Formula & Space group & System & Functional & Remark & Result \\
\hline
aluminum antimonide (AlSb) & F$\bar{4}$3m & Ni$_{\mathrm{i}}$ & r2SCAN+rVV10 & a lower state may be missing & unpaired electron count at charge +1 1; unpaired electron count at charge 0 0.0; unpaired electron count at charge -2 0.0; local magnetic moment on the Ni atom in charge state +1, within its PAW sphere 0.43 μB \\
a-In–Ga–Zn–O with cation ratio In:Ga:Zn = 4:2:3 & - & O atom (of a hydroxyl; neighbours Zn at 2.12 Å (which has 5 O), In at 2.24 Å (6 O), In at 2.31 Å (6 O); H at 0.996 Å; 1.0 Å from the defect) at interstitial H (charge -1; as a hydroxyl; nearest metals In at 2.3 Å, In at 2.5 Å, Zn at 2.5 Å, In at 2.6 Å and In at 2.8 Å) & HSE06 ΔSCF on r2SCAN geometries & a learned potential made the glass; metals trap two of the electrons, and in HSE06 such forms are almost never as stable as charge +1; without the cell's charged background, about 0.2 eV higher per unit of positive charge & O 1s chemical shift in binding energy, referenced to the average of all O sites in the defect-free film 1.01 eV \\
Ta at the coincidence interface of Ru(0001) with β-Si$_{3}$N$_{4}$(0001) & - & 1 solute per 1.58 nm², 25:3 surface unit cell match, twist angle 30°, Si$_{3}$N$_{4}$ strain 2.6% and 2.6% & RPBE & the same calculation in r2SCAN missed its lab check; an idealized interface, with no sites tried inside the Si3N4; includes a transfer of charge that parted faces wouldn't have & Rice-Wang change in work of separation per solute atom, solute on the Si$_{3}$N$_{4}$ fracture surface (negative if embrittling) 2.14 eV \\
4H-silicon carbide & - & (V$_{\mathrm{Si}}$ + H$_{\mathrm{i}}$) complex, polytype 4H, total charge Q = -1, local symmetry C_3v & RPBE at r2SCAN's lattice & the ground state's spin is unsure & d(H–C) at the defect 1.100 angstrom \\
the gas-phase reaction La(OSiMe3)3 → La(OSiMe3)2 + OSiMe3 & - & - & a collision-limit estimate on PBE0-D3(BJ) & not checked against measurements & upper-limit estimate of log10(k$_{∞}$ / s⁻¹) at T = 200 °C -36.5; upper-limit estimate of log10(k$_{∞}$ / s⁻¹) at T = 300 °C -26.6; upper-limit estimate of log10(k$_{∞}$ / s⁻¹) at T = 400 °C -19.6 \\
gaseous SnMe3(OMe) & - & name: methoxotrimethyltin & binary-encounter-Bethe (BEB) theory on Hartree-Fock orbitals with an ωB97M-V threshold & not checked against measurements & σ$_{ion}$ (total, electron impact, 10 eV) 0.126 Å²; σ$_{ion}$ (total, electron impact, 12 eV) 0.626 Å²; σ$_{ion}$ (total, electron impact, 15 eV) 1.90 Å²; σ$_{ion}$ (total, electron impact, 20 eV) 5.74 Å²; σ$_{ion}$ (total, electron impact, 30 eV) 11.3 Å²; σ$_{ion}$ (total, electron impact, 50 eV) 15.9 Å² \\
perovskite modification of SrTiO$_{3}$ & - & stress-free, space group Cc & r2SCAN+rVV10 & not checked against measurements; its symmetry isn't settled & average bond length d$_{av}$ of Sr 2.743 angstrom; minimum Sr bond distance d$_{min}$ 2.633 angstrom; CN_eff(Sr) 11.7; largest strontium shift from the ideal position 0.04 angstrom; average bond length d$_{av}$ of Ti 1.949 angstrom; minimum Ti bond distance d$_{min}$ 1.918 angstrom \\
gas-phase reaction GeHMe3 → GeMe3 + H & - & - & a collision-limit estimate on r2SCAN-D4//PBE0-D3(BJ) & not checked against measurements & upper-limit estimate of log10(k$_{∞}$ / s⁻¹) at T = 200 °C -21.3; upper-limit estimate of log10(k$_{∞}$ / s⁻¹) at T = 300 °C -14.6; upper-limit estimate of log10(k$_{∞}$ / s⁻¹) at T = 400 °C -10.0 \\
zinc-blende GeSi & F-43m & F on Ge's site, with the pure elements as reservoirs & rev-vdW-DF2 with HSE06 band edges & not checked against measurements & ΔH$_{f}$ (E$_{F}$ = E$_{VBM}$ + E$_{g}$/2) -0.80 eV; ground-state defect charge for E$_{F}$ − E$_{V}$ = E$_{g}$/2 -1 e \\
the gas-phase addition WOCl4 + SiH4 → W(SiH3)(OH)Cl4 & - & - & transition-state theory with Eckart tunneling on r2SCAN-D4//ωB97X-D3(BJ) & not checked against measurements; may be far slower at low pressure & log10(k$_{∞}$/cm³ molecule⁻¹ s⁻¹) at 100 °C -39.3; log10(k$_{∞}$/cm³ molecule⁻¹ s⁻¹) at 200 °C -34.0; log10(k$_{∞}$/cm³ molecule⁻¹ s⁻¹) at 300 °C -30.3; log10(k$_{∞}$/cm³ molecule⁻¹ s⁻¹) at 400 °C -27.7 \\
monoclinic hafnium oxide & - & Si$_{\mathrm{Hf}}$, charge state -2, free-carrier scattering neglected, defect concentration 1 × 10²⁰ cm⁻³, directionally averaged & r2SCAN + T-matrix and Boltzmann transport & this method missed its lab check on dopants that give free carriers; the defect's scattering is probably a little low; the host's anharmonic force constants fit less well than usual & lattice thermal conductivity (T = 300 K, boundary mean free path Λ$_{b}$ = 20 nm) 4.64 W/m-K; lattice thermal conductivity (T = 300 K, boundary mean free path Λ$_{b}$ = 100 nm) 6.89 W/m-K; lattice thermal conductivity (T = 300 K, boundary mean free path Λ$_{b}$ = 1000 nm) 9.42 W/m-K \\
methylated a-SiO$_{2}$ representing SiOCH, with surface densities of 2.8 nm⁻² for Si-CH$_{3}$ and 1.4 nm⁻² for OH & - & reaction Ru(acac)2(CO)2 → Ru(acac)2(CO)* + CO (Ru(acac)2(CO)2 = bis(acetylacetonato)dicarbonylruthenium) at a full inhibitor layer of (dimethylamino)trimethylsilane (bound by SiMe3(NMe2) + H* → SiC3H9* + C2H7N; 0.7 per nm²), at a gas pressure of 10 Pa, in a 1.45 nm² simulation cell & transition-state theory on r2SCAN+rVV10 & not checked against measurements; one patch of a glass that a learned potential made; the slab may have a lower form; with estimated vibrations & lg(r$_{net}$ / s⁻¹) per site, competing pathways excluded, T = 150 °C -19.1; lg(r$_{net}$ / s⁻¹) per site, competing pathways excluded, T = 250 °C -16.1; lg(r$_{net}$ / s⁻¹) per site, competing pathways excluded, T = 350 °C -14.0 \\